Calculated properties

harmonic transition-state theory on optB88-vdW//rev-vdW-DF2 predicts that *MoOI2 → *MoI2 + *O over Mo(110) (remark: the same calculation in rev-vdW-DF2 missed its lab check on barriers; a bond is so stretched that an adsorbate may be little more than its pieces; the saddle has no imaginary mode on a rigid slab) has a log₁₀(k_−1/s⁻¹), reverse step, per site with θ = 1 for each reacting adsorbate, T = 300 °C of 6.3.